Computed values

| Crystal | Space group | System | Theory | Plasma frequency ωp of the free electrons [eV] |
|---|---|---|---|---|
| orthorhombic ErFe₂Al | Pmma, no. 51 | - | r2SCAN, from the optical spectrum | 3.47 |
| rhombohedral Sr₂NiSi | R3m, no. 160 | wavelength: 555, thickness: 200 | PBEsol, from the optical spectrum | 2.86 |
| orthorhombic ScHfGaGe₃ | Amm2, no. 38 | - | r2SCAN, from the optical spectrum | 5.12 |
| tetragonal YCu₂Si₂ | I4/mmm, no. 139 | - | r2SCAN, from the optical spectrum | 5.02 |
| tetragonal MnAu₈ | I4/mmm, no. 139 | - | r2SCAN+rVV10, from the optical spectrum | 6.08 |
| cubic TiW₃ | Fm3̄m, no. 225 | - | r2SCAN, from the optical spectrum | 7.42 |
| monoclinic Zr₅N₆ | C2/m, no. 12 | - | r2SCAN, from the optical spectrum | 4.51 |
| monoclinic In₃Te₂Se₂ | C2/m, no. 12 | wavelength: 633, thickness: 10 | PBEsol, from the optical spectrum | 3.51 |
| Hg5Pb | Pmmn | - | r2SCAN+rVV10, from the optical spectrum | 6.38 |
| orthorhombic Y₃Bi₂Te | Immm, no. 71 | wavelength: 1310, thickness: 10 | r2SCAN+rVV10, from the optical spectrum | 3.81 |
| cubic TaW₃ | Fm3̄m, no. 225 | - | r2SCAN, from the optical spectrum | 7.05 |
| orthorhombic Pd₂In | Pnma, no. 62 | - | r2SCAN, from the optical spectrum | 5.29 |
| orthorhombic Dy₅Ni₂In₄ | Pbam, no. 55 | - | r2SCAN+rVV10, from the optical spectrum | 2.90 |
| Ta6Nb5 | C2/m | - | r2SCAN+rVV10, from the optical spectrum | 7.17 |
| monoclinic Ti₂V₂C₃ | C2/m, no. 12 | - | r2SCAN, from the optical spectrum | 3.41 |
| tetragonal Fe₃CoAl₄ | I4/mmm, no. 139 | - | r2SCAN, from the optical spectrum | 3.17 |
| hexagonal NbS (niobium monosulfide) | P6̄m2, no. 187 | wavelength: 633, thickness: 10 | PBEsol, from the optical spectrum | 6.24 |
| trigonal Nb₃W₂Mo₄ | P3̄m1, no. 164 | - | r2SCAN, from the optical spectrum | 6.92 |
| L21 Co₂FeGe | - | - | r2SCAN, from the optical spectrum | 5.92 |
| orthorhombic La₃SiN | Pnma, no. 62 | - | r2SCAN+rVV10, from the optical spectrum | 2.43 |
| orthorhombic Zr₃S₄ | Cmmm, no. 65 | - | r2SCAN, from the optical spectrum | 5.10 |
| orthorhombic FeCoSi | Pnma, no. 62 | - | r2SCAN, from the optical spectrum | 4.88 |
| monoclinic Y₄Ni₂InSi₄ | C2/m, no. 12 | - | r2SCAN, from the optical spectrum | 2.49 |
| SrPt6P2 | Pa-3 | - | r2SCAN, from the optical spectrum | 1.94 |
| hexagonal Zr₅Ga₄ | P6₃/mcm, no. 193 | - | r2SCAN, from the optical spectrum | 2.63 |
| tetragonal Pr₄SnTe₃ | I4/mmm, no. 139 | - | r2SCAN, from the optical spectrum | 3.86 |
| V2Mn3Ga | Cmmm | - | r2SCAN, from the optical spectrum | 3.81 |
| monoclinic Co₃Al₂B₂ | P2/m, no. 10 | - | r2SCAN, from the optical spectrum | 3.00 |
| tetragonal Sc₄Ga₂O | I4/mmm, no. 139 | - | r2SCAN, from the optical spectrum | 1.56 |
| Ta2B | I4/mcm | - | r2SCAN, from the optical spectrum | 4.66 |
| trigonal Au₂Cd₃ | P3̄m1, no. 164 | wavelength: 248, thickness: 10 | r2SCAN, from the optical spectrum | 7.45 |
| Y2In2Se5 | P-3m1 | - | r2SCAN+rVV10, from the optical spectrum | 1.79 |